Simulation summary

When the Ti-Al compound Ti<sub>2</sub>Al (#140) is calculated with r2SCAN, the formation energy is -0.19 eV per atom.

When OsSi<sub>15</sub>C<sub>16</sub> (#8) is calculated with HSE06, the calculated band gap is 1.88 eV.

When the (001) surface plane of Sr-Pd-Al compound SrPd<sub>2</sub>Al (#59) is calculated with r2SCAN, the work function is 2.30 eV.

When Al<sub>4</sub>GeS<sub>4</sub> (#216) is calculated with r2SCAN, the net magnetic moment is 0.00 μB per atom.

When Sc<sub>2</sub>AsSe (#194) is calculated with r2SCAN, the volume is 20.6 Å³ per atom.

We ran r²SCAN+rVV10 on hafnium phosphide (HfP) (#187) and found that its net magnetic moment is 0.38 μB per atom.

We ran a calculation of effective masses (r²SCAN on HSE06's structure, without spin-orbit coupling) on Mg<sub>2</sub>PN<sub>3</sub> (#36) and found that its holes' distance to the next band at their edge is 0.01 eV.

When the (10-11) surface plane of Ga<sub>3</sub>O<sub>3</sub>(AsO<sub>4</sub>) (#160) is calculated with r2SCAN (remark: may be polar), the surface energy is 1.39 J/m².